DFT results

α-Al2O3 (space group R-3c, #167), Co interstitial, charge 0, spin 1/2, about C1 symmetry, nucleus: Al with 5 O at 1.81 to 2.22 Å and 1 Co at 2.07 Å, 2.07 Å from the atom with the most spin by r2SCAN on HSE06 geometries (remark: this charge is never the stable one; the isotropic part lacks core polarization) -> isotropic hyperfine parameter a for ²⁷Al -339 MHz, ²⁷Al dipolar hyperfine coupling b (A_∥ = a_iso + 2b) -8.43 MHz
wurtzite AlN (space group P63mc, #186), complex formed by a Hf substitutional on Al and a Hf substitutional on Al, charge -1, spin 1/2, about Cs symmetry, nucleus: Al with 4 N at 1.85 to 1.91 Å, 3.34 Å from the atom with the most spin, mean of 2 alike by HSE06 (remark: the isotropic part lacks core polarization) -> isotropic hyperfine parameter a for ²⁷Al 4.29 MHz, ²⁷Al dipolar hyperfine coupling b (A_∥ = a_iso + 2b) 0.29 MHz